Compound	Space group	System	Method	E_vac − E_CBM [eV]
Li4PCl	R-3m, rhombohedral	(11-20)-oriented surface, film 4.2 angstroms in thickness	PBE0@PBE	1.67
Mg2Sn3O8	C2/m, monoclinic	(100)-oriented surface, film 9.9 angstroms in thickness	PBE+D3(BJ)	4.06
In4GaP5	Imm2	(100) surface, 6.1 Å film	HSE06@PBE	4.49
vacancy-ordered double perovskite Rb2SnBr6	Fm-3m	(111) surface, 6.4 Å film	LDA	5.04
hexagonal-diamond Ge	-	(10-10)-oriented surface, 3.5-Å-thick slab passivated with hydrogen	PBEsol	3.40
Pb2SSe	P4/mmm, tetragonal	(110)-oriented surface, film 12.0 angstroms in thickness	HSE06@PBE	3.27
SnSiGe2	Pmn2_1, orthorhombic	(100)-oriented surface, 8.2-Å-thick slab passivated with hydrogen	r2SCAN	3.32
sinoite (Si2N2O)	-	(010)-oriented surface, film 5.5 angstroms in thickness	PBE	3.45